First-principles data

compound & symmetry & system & theory & remark & result \\
\hline
orthorhombic ZnGeN$_{2}$ & - & - & mBJ & - & directionally averaged hole effective mass (harmonic mean) 0.637 m_e \\
indium gallium phosphide In$_{6}$GaP$_{7}$ & R3, no. 146 & - & MACE-MPA-0 (machine-learned potential) & - & lowest optical phonon frequency at Γ (imaginary shown as negative) 70.60 1/cm \\
Ta$_{2}$Co$_{2}$GeSi & Pmc2$_{1}$, no. 26 & - & r2SCAN meta-GGA & - & average volume per atom 13.4 A^3/atom \\
lanthanum yttrium indium sulfide La$_{2}$YIn$_{3}$S$_{6}$ & C2/m, no. 12 & - & mBJ & doubtful & effective mass of electrons 3.15 m_e \\
La$_{4}$SiGeBr$_{4}$ & P2/m, no. 10 & +1.2% shear strain between [100] and [010] & B1WC & - & calculated bandgap 0.95 eV \\
BaSrCo4P8 & P4/mmm & at 3 GPa & r2SCAN meta-GGA & - & average volume per atom 16.4 A^3/atom \\
C$_{2}$Mn$_{2}$Y & I4/mmm, no. 139 & opposite spins on successive (100) layers & DFT (PBEsol) & - & mean density of states in a window of roughly ±0.4 eV centred on E$_{F}$ 0.872 states/eV per atom; largest atomic spin magnetic moment 0.000 μ_B; energy difference ΔE with respect to the ferromagnetically initialised state 12.27 meV per Mn atom \\
cadmium zinc hafnium selenide CdZnHfSe$_{4}$ & I$\bar{4}$, no. 82 & - & PET-OMat-S (machine-learned potential) & - & formation enthalpy -0.79 eV/atom \\